DFT results

1. ScTaS4 in P2/m: DFT-LDA lowest optical phonon at the zone centre (negative if imaginary) -77.86 cm⁻¹
2. Pt3Pd7 in Amm2: EAM (force field) lowest optical phonon at the zone centre (negative if imaginary) 73.32 cm⁻¹
3. TiWIr6 in P-6m2: DFT (PBEsol) lowest optical phonon at the zone centre (negative if imaginary) 104.8 cm⁻¹
4. Pb3GeSe4 in I4/mmm: DFT (PBEsol) lowest optical phonon at the zone centre (negative if imaginary) -111.8 cm⁻¹, reflectance at 589 nm 62.21 %, refractive index at 589 nm 5.967, extinction coefficient at 589 nm 3.823, refractive index at 193 nm 1.087, extinction coefficient at 193 nm 1.372
5. Rh3AgCu4 in Cm: SevenNet-0 (machine-learned potential) lowest optical phonon at the zone centre (negative if imaginary) 42.04 cm⁻¹
6. HgGa4As4Se in R3m: PET-MAD-S 1.6+D3(BJ) (machine-learned potential) lowest optical phonon at the zone centre (negative if imaginary) 23.61 cm⁻¹
7. Ta4Nb3 in P6/mmm: PET-MAD-S 1.6 (machine-learned potential) lowest optical phonon at the zone centre (negative if imaginary) 84.38 cm⁻¹
8. LiAgSi2 in P-6m2: DFT (PBEsol) lowest optical phonon at the zone centre (negative if imaginary) 73.77 cm⁻¹
9. UNi2Al3 in P6/mmm: r2SCAN meta-GGA (remark: not the ground state; doubtful) lowest optical phonon at the zone centre (negative if imaginary) 132.5 cm⁻¹
10. CaCrRh2 in P4/mmm: DFT (PBEsol) lowest optical phonon at the zone centre (negative if imaginary) 123.3 cm⁻¹
11. Mg3RuPd2Ge3 in P-62m: PET-OMAD-S (machine-learned potential) lowest optical phonon at the zone centre (negative if imaginary) 104.5 cm⁻¹
12. C2H8IN in C2/m, 4.5 GPa: rVV10 lowest optical phonon at the zone centre (negative if imaginary) 37.35 cm⁻¹